First-principles data

According to MS0, Sc3GaN (space group Pm-3m) has a density of states within about 0.2 eV of the Fermi level of 0.451 states/eV per atom.
At the PBEsol level, ordered ZnS₀.₆Te₀.₄ (space group R3m, rhombohedral) shows a formation energy of -0.6 eV per atom.